compound	symmetry	system	theory	remark	calculated electronic band gap [eV]	experiment
CO2	C2/c	-	DD-r2SCANH	-	11.91	-
CuCl2 (copper chloride)	-	two-dimensional (2D) nanosheet, εyy = +2.4%, other strain components zero, y in-plane and ⊥ shortest lattice vector	r2SCAN+D4	-	0.82	-
BaPtIrGe2	I-4m2	-	HSE06	-	0.00	-
TiMoPbC (titanium molybdenum lead carbide)	P6_3mc	-	HISS	-	0.00	-
gahnite (ZnAl2O4)	-	uniaxially strained by -0.5% along [110]	DD-r2SCANH	-	7.52	-
Ti4B3C	Pm-3m	cell parameters taken from Hf4B3C	r2SCAN	-	0.00	-
RbPbTe2	I4/mcm	-	HSE06	-	0.00	-
In2Al5Sb6As	R3m	biaxially strained by -4.5% in the (0001) plane	PBEsol0	-	1.32	-
K2NiF4-type La2NiO4	-	-	PBEsol+SOC	not the ground state	0.00	band gap 4.0 eV (K2NiF4 type)
intermetallic SrRh6Sn3Bi	P-6m2	-	LAK	-	0.00	-
NpB12 (neptunium boride)	Fm-3m	-	PBEsol	-	0.00	-
HfTiO4 (hafnium titanium oxide)	P-42_1m	+1.6% biaxial strain in (001), no Poisson relaxation	WC	-	2.32	HfTiO4 (orthorhombic, Pbcn): optical gap 3.42 eV (film, as deposited, indirect allowed transition, XPS Hf:Ti 0.48:0.52, optical absorption)
Al8N2AsP3Sb2	C2	-	evGW0@PBEsol	-	1.45	-
intermetallic CoPd2Zn	P4mm	biaxially strained by +0.75% in the (001) plane	r2SCAN	-	0.00	-
SrGe2I6	C2/m	biaxially strained by -1% in the (001) plane	GW (G₀W₀@r2SCAN)	-	3.39	-
SnTiBr6 (tin titanium bromide)	C2/m	cell parameters taken from SnZrBr6	SCAN	-	1.10	-
MgNbFeAl	F-43m	-	PBEsol	-	0.58	-
PbHg2ZnSe4 (lead mercury zinc selenide)	Pm	-	HSE06	doubtful	0.24	-
intermetallic La3RuSn	Pm-3m	-	HSE12s	-	0.00	-
Ni2SiO4	Fd-3m	-	mBJ	-	4.40	-
TiMoAs2 (titanium molybdenum arsenide)	Pmc2_1	uniaxially strained by -1% along [001]	PBEsol	-	0.00	-
Pb4Cd2O4BrCl3	P1	+1.5% biaxial strain in (010), no Poisson relaxation	r2SCAN+rVV10+SOC	-	2.53	-
Cs2LiCrBr6 (cesium lithium chromium bromide)	P-3m1	↑↑↓ spin order	r2SCAN	-	2.08	-
intermetallic CsRbAgBi	P2_1/m	-	revM11	-	4.68	-